First-principles data

Cr3Ni3C2N2 (space group Cm, No. 8); LDA (remark: doubtful: it includes the strain energy of another functional's geometry); mixing energy relative to Cr3CN and Ni3CN in the Cmcm structure: -33.87 meV atom⁻¹
WPd3Cu2 (space group P4/mmm, No. 123), (110) surface, film thickness 7.8 Å; GAM; workfunction: 4.50 eV
V2MoFe (space group Fm-3m), (110) surface, 8.3 Å film; r²SCAN; mean distance to the closest neighbouring atom: 2.451 Å; slab thickness between the outermost nuclei: 6.312 Å; shortest nearest-neighbor distance: 2.372 Å
ordered MnMo0.5W0.5PtNi (space group Fmmm, No. 69); r²SCAN (remark: doubtful: it includes the strain energy of another functional's geometry); formation energy: -0.11 eV/atom
Li3Ba2TaN4 (space group C2/c, No. 15), (001) surface, film thickness 4.8 Å; r²SCAN; ionisation energy: 2.38 eV
ordered Cd0.25Zn0.75Te (space group R3m, No. 160), (11-20) surface, film thickness 8.7 Å; r²SCAN; ionisation energy: 5.50 eV
UTcC2 (space group Pnma, No. 62), (001) surface, film thickness 5.5 Å; MS-PBEl (remark: doubtful: it includes the strain energy of another functional's geometry); surface formation energy: 2.74 J m-2
CaMg2Au3 (space group P4/mmm); LDA; N(E) within ~0.4 eV of EF: 0.379 states/eV per atom
Sc3GeN (space group P4/mbm, No. 127), (100) surface, film thickness 12.2 Å; HSE06 (remark: doubtful: it includes the strain energy of another functional's geometry); surface formation energy: 1.35 J m-2
gamma-VH2 (space group Fm-3m), W substituting for V, 1 in 16; PBEsol; ΔE_sub: 1.43 eV
RbLi2F3 (space group I4/mmm, No. 139), (100) surface, film thickness 7.7 Å; r²SCAN+D3(BJ)-ATM; E_vac − E_CBM: 0.50 eV
alpha-Ga2O3 (space group R-3c), (0001) surface, 9.0 Å film; HSE06@PBE; calculated energy band gap: 4.53 eV; vs experimental value: bulk Ga2O3 (α, corundum, R-3c): band gap 5.1 eV
Ag3Sn4 (space group C2/m), (001) surface, 11.1 Å film; r²SCAN; surface formation energy: 0.59 J m-2
NaRuF6 (space group R-3, No. 148), Rh atom occupying a Ru lattice site, 1 out of 4; r²SCAN (remark: doubtful: it relaxed to a cell whose proportions differ from the given one's by over 8%); ΔE_sub: 2.67 eV
Y2NiZnO6 (space group R-3, No. 148), (11-20) surface, film thickness 5.4 Å; HSE06; E_vac − E_CBM: 5.30 eV
MnFe4 (space group Fmmm); AM05; magnetization M: 1.85 μB/atom